Simulation summary

The etch step (*O)SiF3 + Cl(g) → *O• + SiClF3(g) (Cl• breaking the last Si-O back bond, from the Si side; once the site has reacted with 1 HF) on F-decorated α-quartz SiO2(0001), 9.7 F per nm² (surface unit cell of 1.44 nm²) was studied in HSE06-D3(BJ)//r²SCAN+rVV10 (remark: not checked against measurements), where its E_des of the gaseous product equals 0.41 eV.

Within HSE06 on r²SCAN geometries, an O atom (bonded to 2 In and 2 Zn; 3.89 Å from the defect) at interstitial H (charge -1; as a hydroxyl; nearest metals Zn at 2.4 Å, Zn at 2.6 Å, Zn at 2.7 Å, Zn at 2.9 Å and Zn at 3.0 Å) in a-InZnO (In:Zn = 1:5) (remark: such values missed their lab check; a learned potential made the glass; it may ionize in a larger cell; metals trap two of the electrons, and in HSE06 such forms are almost never as stable as charge +1) is found to have a nuclear quadrupole coupling constant C_Q of ¹⁷O of 2.81 MHz.

a single zirconium adatom at the B-type step edge, with its triangular microfacet, on ruthenium (0001) was studied in transition-state theory on PBEsol (remark: the same calculation in r2SCAN+rVV10 missed its lab check on barriers), where its Γ_hop per path on the terrace at 25 °C equals 1.1e+06 s⁻¹, its Γ_hop per path on the terrace at 100 °C equals 2.1e+07 s⁻¹, its Γ_hop per path on the terrace at 250 °C equals 6.2e+08 s⁻¹ and its Γ_hop per path on the terrace at 400 °C equals 4.1e+09 s⁻¹.

Within rev-vdW-DF2, a supported Mg_3 cluster on bare m-HfO2(-111) (lowest-energy isomer identified, without surface reaction) (remark: the same calculation in r2SCAN+rVV10 missed its lab check; rests on an intact structure that is metastable against reacting with the surface) is found to have a binding energy per atom relative to isolated adatoms (positive = bound) of 0.16 eV and a dissociation energy for loss of one atom as an isolated adatom of 0.55 eV.

Within PBE0-D3(BJ)/SMD//B3LYP-D4 with no outer waters, the aqueous conversion of [Te(H3SiO4)(OH)3] (seesaw, singlet, ligand bound by 1 O, protonated at O ×3) to [TeO(H3SiO4)(OH)(H2O)2] (square pyramidal, singlet, ligand bound by 1 O, protonated at O ×3) (balanced by liquid water; ligand, in any protonation state: silicate) (remark: not checked against measurements) is found to have a standard free energy change ΔG° at 25 °C of 15.6 kJ mol⁻¹.

An N atom (in C8H24N4Ta; bonded to 2 C and Ta, and to In of the surface) of the adsorbed product of the step O-H* + Ta(NMe2)5 → O-Ta(NMe2)4* + HNMe2 on hydroxylated bixbyite In2O3(111), with 3.4 bridging OH per nm² (coverage 0.56 per nm²) was studied in r²SCAN on r²SCAN+rVV10 geometries (remark: the product may have lower forms), where its Bader charge on N in the ground state equals -1.24 e, its Bader charge on N in the core-hole state, including the charge of the hole equals -1.19 e and its gain in QTAIM electron population of the adsorbate due to the core hole (exaggerates the charge transfer) equals 0.24.

A free-standing 0.56 nm diameter [110] nanowire of Al3Hf (I4/mmm) (D0₂₂ structure, 8 atoms per repeat, Al6Hf2) was studied in PBEsol on rescaled r²SCAN geometries (remark: partly reconstructed from the ideal cut; functionals differ widely on its moments; another spin state competes), where its Fermi-level DOS per atom equals 0.874 states/(eV atom).

the aqueous oxidation of the Ge-Ge bond of Ge(GeH3)2(OH)-GeH3 (a cluster model of germanium) by peracetic acid (3 further explicit waters, etchant at 1 mol/L, one-step oxidation) was studied in ωB97M-V/C-PCM//B3LYP-D4 (remark: this method missed its lab check; ωB97M-V's barriers for Ge and SiGe are far above those from measured etch rates), where its log10 of the per-bond transition state theory rate in s⁻¹ at 25 °C in 1 M etchant equals -8.9.

the second transition state in the aqueous oxidation of the Ge-H bond of Ge(GeH3)(OH)2-H (a cluster model of germanium) by H2O2 (3 further explicit waters, etchant at 1 mol/L, multistep oxidation; at this point: H-O forms, Ge-H breaks and O-O breaks) was studied in ωB97M-V/SMD//B3LYP-D4, where its Wiberg index of the scissile Ge–H bond to the leaving group equals 0.66, its IAO charge on the central Ge atom equals 1.10 e and its charge of the departing H atom in the intrinsic atomic orbital basis equals -0.05 e.

Within harmonic transition-state theory on RPBE//rev-vdW-DF2, NH3* + I* → NH2* + HI* on CoSi2(110) (Co/Si termination) is found to have a common logarithm of the rate constant of the forward reaction in s⁻¹ per site, at 200 °C and unit coverages of -1.7, a common logarithm of the rate constant of the forward reaction in s⁻¹ per site, at 300 °C and unit coverages of 0.7, a common logarithm of the rate constant of the forward reaction in s⁻¹ per site, at 400 °C and unit coverages of 2.4 and a log10 of the reverse reaction rate per site in s⁻¹ at unit coverages and 300 °C of 8.4.

Within LC-ωPBE, an O vacancy near the SiO2/Si0.5Ge0.5(001) interface, with Si0.5Ge0.5 strained to Si (5.7 Å into the amorphous SiO2 from interface 1, total charge 0, reaction: Si-Si + a free H atom → Si• + H-Si, or a bridge of H) (remark: one path at one site in one model; not checked against measurements) is found to have an E_init relative to the isolated neutral site and a free H atom of 0.02 eV, a relative energy of the transition state, referenced to the neutral site plus a free H atom of 0.07 eV and a final-state energy vs. neutral site plus a gas-phase H atom of -2.26 eV.

Within r²SCAN on HSE06 geometries, a hafnium substitutional on aluminum next to a sulfur substitutional on nitrogen in w-AlN (charge 0, spin 1, about C3v symmetry, nucleus: Al with 4 N at 1.84 to 1.91 Å, 3.2 Å from the atom with the most spin, mean of 6 alike) is found to have a local spin population from Voronoi analysis of 0.031 electrons.

An In atom (bonded to 4 O and 1 H; to 5 O without the defect; 1.93 Å from the defect) at an O vacancy holding one H (charge -1; as H on metal; the missing O was bonded to 3 In; nearest metals In at 1.7 Å, In at 1.7 Å, In at 2.2 Å, Zn at 3.1 Å and Zn at 3.3 Å) in low-density a-InGaZnO4 (ρ = 4.75 g/cm³) was studied in HSE06 on r²SCAN geometries (remark: such values missed their lab check, which had only other elements; a learned potential made the glass; it may ionize in a larger cell; metals trap two of the electrons, and in HSE06 such forms are almost never as stable as charge +1), where its ¹¹⁵In NQCC (C_Q) equals 223 MHz.

Within rev-vdW-DF2, acac adsorbed on Al/Cu-terminated η2-CuAl(001) (axes b < c < a) (acac: acetylacetonate) is found to have a shortest adsorbate-to-substrate O–Al bond distance of 1.80 Å, a d_max(C-C) within the adsorbate of 1.50 Å and a longest C-O bond length in the adsorbate of 1.29 Å.

Zr on Al's site next to Zr on Al's site in alpha-Al2O3 (R-3c) (charge -1, spin 1/2, about Ci symmetry, nucleus: Al with 6 O at 1.83 to 2.11 Å, 2.77 Å from the atom with the most spin, mean of 2 alike) was studied in r²SCAN on HSE06 geometries, where its ²⁷Al nuclear quadrupole coupling constant (NQCC) equals -7.76 MHz and its local spin population from Voronoi analysis equals 0.001 electrons.

water-induced Si–Ge bond scission in aqueous Si(GeH3)(OH)2-GeH3 (a molecular model of SiGe) (associative pathway in pure water, 4 extra explicit H2O) was studied in ωB97M-V/C-PCM//B3LYP-D4 (remark: this method missed its lab check), where its Gibbs free energy of association of the separated reactants into the reactant complex at 25 °C equals 17.3 kJ mol⁻¹, its G(TS1) − G(separated reactants) for Si–O formation at 25 °C equals 59.5 kJ mol⁻¹, its G_rel of the 1st intermediate (adduct, T = 25 °C, referenced to separated reactants) equals 59.0 kJ mol⁻¹, its free energy of the second transition state (Si–Ge bond breaking and hydrogen transfer) with respect to the isolated reactants at 25 °C equals 74.6 kJ mol⁻¹, its Gibbs energy of the 2nd intermediate with respect to the infinitely separated reactants at 25 °C (bond ruptured, new group attached to the centre) equals 54.8 kJ mol⁻¹ and its G_rel of the product complex (25 °C, reference: infinitely separated reactants) equals -75.5 kJ mol⁻¹.

Within transition-state theory on RPBE//r²SCAN+rVV10, the etch step CH2F2(g) → CH2F (on 1 O and 1 Zr) + F (on 2 Zr), with the surface's Zr-O parted (CH2F2 breaking its C-F bond) on ZrO2(001) (monoclinic phase, bare surface) (surface unit cell of 1.07 nm²) (remark: not checked against measurements; the surface is metastable, as it has a lower form) is found to have a lg(r/s⁻¹) per free surface site at 25 °C, starting from the gas at a pressure of 1 Torr of -20.4, a lg(r/s⁻¹) per free surface site at 250 °C, starting from the gas at a pressure of 1 Torr of -11.1 and a lg(r/s⁻¹) per free surface site at 600 °C, starting from the gas at a pressure of 1 Torr of -5.8.

a lone Co adatom on a double pseudomorphic Ni layer supported on Co(0001) was studied in RPBE (remark: not checked against measurements; the added element's arrangement is assumed), where its minimum activation energy for surface diffusion by hopping equals 0.093 eV.

Interstitial Cl in cubic BAs (F-43m) (charge +1, no free-carrier scattering, 1e20 defects/cm³) was studied in HSE06 (partly with r²SCAN force constants) + T-matrix and Boltzmann transport (remark: the same calculation in r2SCAN missed its lab check on dopants that give free carriers; from a small supercell, whose images affect the defect strongly; rough, as an atom is too loosely held to be harmonic), where its average phonon-defect scattering rate at 1.5 THz due to force-constant changes only equals 0.26 ns⁻¹, its average phonon-defect scattering rate at 2 THz due to force-constant changes only equals 1.3 ns⁻¹, its average phonon-defect scattering rate at 3 THz due to force-constant changes only equals 77 ns⁻¹, its average phonon-defect scattering rate at 4 THz due to force-constant changes only equals 43 ns⁻¹, its average phonon-defect scattering rate at 6 THz due to force-constant changes only equals 61 ns⁻¹ and its average phonon-defect scattering rate at 8 THz due to force-constant changes only equals 72 ns⁻¹.

Within ωB97M-V/SMD//B3LYP-D4 with no outer waters, the aqueous conversion of [Ce(NO3)(H2O)7]²⁺ (capped square antiprismatic, doublet, ligand bound by 2 O) to [Ce(NO3)(H2O)8]²⁺ (capped square antiprismatic, doublet, ligand bound by 1 O) (balanced by liquid water; ligand, in any protonation state: nitrate) (remark: not checked against measurements) is found to have a standard free energy change ΔG° at 25 °C of 13.2 kJ mol⁻¹.

Ta in place of one Ti atom 0.6 Å below the Si/Ti-terminated C54-TiSi2(131) surface (axes a < b < c) was studied in BEEF-vdW on rescaled rev-vdW-DF2 geometries (remark: the same calculation in rev-vdW-DF2 missed its lab check on pure metals), where its energy to replace one titanium atom with tantalum using the elemental solids as reservoirs equals 0.35 eV and its solute segregation energy (zero at the corresponding site 4.6 Å deep, negative where this site is more stable) equals 0.18 eV.

SiMe3Cl adsorbed on β-Si3N4(0001) with 6.0 Si-H and 6.0 NH per nm² (molecular adsorption, coverage 0.67 nm⁻²) was studied in r²SCAN+rVV10 (remark: not checked against measurements), where its adsorption energy E_ads (negative = exothermic) equals -0.48 eV.

Within r²SCAN+rVV10//rev-vdW-DF2, the bond-breaking step that turns adsorbed SiHI2 into adsorbed SiHI plus iodine adatom on Si/Ti-terminated Ti5Si3(0001) (remark: not checked against measurements; run without spin, with rev-vdW-DF2's change with spin added; the program warned about an electronic state) is found to have a reaction energy with each species adsorbed separately of -1.35 eV.

A Ga atom (bonded to 6 O; to 5 O without the defect; 2.35 Å from the defect) at interstitial H (charge -1; as a hydroxyl; nearest metals Ga at 2.3 Å, Ga at 2.5 Å, In at 2.5 Å, Ga at 2.9 Å and In at 3.0 Å) in a-InGaO (In:Ga = 1:2) was studied in r2SCAN meta-GGA (remark: such values missed their lab check; a learned potential made the glass; metals trap two of the electrons, and in HSE06 such forms are almost never as stable as charge +1; includes a lasting rearrangement of the glass; the sign means little, as η is near 1), where its C_Q (e²qQ/h) of ⁷¹Ga equals 12.1 MHz and its quadrupolar asymmetry parameter ηQ equals 0.93.

An aluminum substitutional on boron next to a carbon substitutional on nitrogen in hexagonal BN (using measured cell parameters, net charge +1) was studied in r2SCAN meta-GGA (remark: such values missed their lab check, which had only other elements), where its B 1s binding-energy shift from the defect-free crystal in the initial-state approximation (average of 2 atoms 2.2 Å from the defect center) equals 0.51 eV, its B 1s binding-energy shift from the defect-free crystal in the initial-state approximation (average of 2 atoms 2.7 Å from the defect center) equals 0.54 eV, its B 1s binding-energy shift from the defect-free crystal in the initial-state approximation (average of 2 atoms 3.0 Å from the defect center) equals 0.63 eV, its initial-state B 1s BE shift vs. pristine bulk (one atom, 3.1 Å from defect center) equals 1.53 eV and its B 1s binding-energy shift from the defect-free crystal in the initial-state approximation (average of 2 atoms 3.4 Å from the defect center) equals 1.50 eV.

Within PBEsol (partly with r²SCAN force constants) + T-matrix and Boltzmann transport, a chromium substitutional on tin in rutile SnO2 (charge state 0, 2 unpaired spins, defect concentration 1e20 cm⁻³, isotropic average) (remark: the same calculation in r2SCAN missed its lab check; leaves out scattering by the defect's spin or reorientation; sensitive to a small gap between the defect's levels) is found to have a κ_lat at 300 K with boundary scattering (L = 20 nm) of 9.54 W m⁻¹ K⁻¹, a κ_lat at 300 K with boundary scattering (L = 100 nm) of 17.1 W m⁻¹ K⁻¹ and a κ_lat at 300 K with boundary scattering (L = 1000 nm) of 25.9 W m⁻¹ K⁻¹.

Within r2SCAN meta-GGA, an O atom (bonded to 1 Ga and 3 Zn; 3.28 Å from the defect) at interstitial H (charge +1; as a hydroxyl; nearest metals Zn at 2.4 Å, Zn at 2.4 Å, Zn at 2.5 Å, In at 2.8 Å and Ga at 2.8 Å) in amorphous In-Ga-Zn oxide (In:Ga:Zn = 1:3:6) (remark: such values missed their lab check; a learned potential made the glass; includes a lasting rearrangement of the glass) is found to have a nuclear quadrupole coupling constant C_Q of ¹⁷O of 2.80 MHz and a quadrupolar asymmetry parameter ηQ of 0.58.

gaseous NbF5(NHMe2) (name: (dimethylamine)pentafluoroniobium) was studied in ωB97M-V//ωB97X-D3(BJ), where its contribution of nitrogen 2p atomic orbitals to the molecular orbital that loses an electron on vertical ionization equals 54 %, its contribution of hydrogen 1s atomic orbitals to the molecular orbital that loses an electron on vertical ionization equals 19 %, its contribution of carbon 2p atomic orbitals to the molecular orbital that loses an electron on vertical ionization equals 11 %, its contribution of fluorine 2p atomic orbitals to the molecular orbital that loses an electron on vertical ionization equals 8 % and its r_rms of the orbital vacated on vertical ionisation equals 1.8 Å.

Within PBEsol on r²SCAN geometries, Au migration by the vacancy mechanism in ZrC (Fm-3m) (on C's site, paired with a vacancy of C, rich limits set by the pure elements or spontaneous vacancies, ignoring other compounds) (remark: the same calculation in r2SCAN missed its lab check; diffusion in real samples may be far faster) is found to have an activation energy of diffusion with equilibrium vacancies, Zr-rich of 3.22 eV and an activation energy of diffusion with equilibrium vacancies, C-rich of 4.19 eV.

a ferroelectric o-phase (Pca21) ZrO2 (001) layer between two grounded Mo (110) contacts (8 cation planes thick, bcc Mo strained to fit the film, abrupt single-domain model, polarization counted from cubic fluorite, with 1/2 H added for each outermost cation at its top interface, polarized away from the top interface) was studied in PBEsol on r²SCAN+rVV10 geometries (remark: not checked against measurements), where its top-interface n-type SBH change from its stoichiometric value equals 0.13 eV.

Within detailed balance with unit sticking on r²SCAN+rVV10//rev-vdW-DF2, Al(Me-amd)Cl2 adsorbed on Al-terminated NiAl(100) (Me-amd: N,N'-dimethylacetamidinate) (remark: the same calculation in rev-vdW-DF2 missed its lab check on binding energies) is found to have a log10(k_des/s⁻¹) at 200 °C of -17.8, a log10(k_des/s⁻¹) at 300 °C of -10.9 and a log10(k_des/s⁻¹) at 400 °C of -6.1.

Antisite carbon on the silicon sublattice next to a magnesium substitutional on silicon in 4H-SiC (4H, q = -2, Si site (4 × C at 1.88–1.89 Å)) was studied in r2SCAN meta-GGA, where its q_Bader(C) for one atom 1.1 Å from the defect center equals -1.97 e, its q_Bader(C) for one atom 1.5 Å from the defect center equals 0.09 e, its average partial charge from Bader analysis of 2 carbon atoms 2.3 Å away from the defect center equals -2.04 e, its average partial charge from Bader analysis of 3 silicon atoms 2.6 Å away from the defect center equals 2.71 e, its average partial charge from Bader analysis of 2 carbon atoms 2.6 Å away from the defect center equals -2.75 e and its q_Bader(C) for one atom 3.1 Å from the defect center equals -2.03 e.